According to DFT-r2SCAN, the (100) surface plane of AgZn₂GaO₄ (space group I4̄2m) (film 9.6 angstroms in thickness) has an ionization potential of 7.0 eV.

According to DFT-PBEsol, the (110) surface plane of CdGaNO (space group Pca2₁) (film 8.9 angstroms in thickness) has an ionization potential of 5.6 eV.